First-principles data

Calculations on a chlorine-on-oxygen substitution (Cl_O) in Dy2O3 (dysprosium oxide) (Ia-3, No. 206) (at the allowed chemical potentials that minimize its formation energy) with r2SCAN with HSE06 band edges (remark: further charges may be stable) yield a defect formation energy E^f for a mid-gap Fermi level of 0.01 eV.